Calculated properties

Task: estimate the r²SCAN result for Al-doped GaSb (F-43m, 5.5×10²⁰ cm⁻³, 3.12% of Ga sites substituted) (charge-neutral periodic doping, cell fixed to the undoped r2SCAN+rVV10 lattice, dopant site symmetry -43m) (remark: not checked against measurements).
Answer: average distance from Al to its nearest neighbors 2.655 Å, Al offset from the regular lattice position 0.00 Å and mean radius R$_1$ of the replaced atom's first coordination shell in the dopant-free host 2.643 Å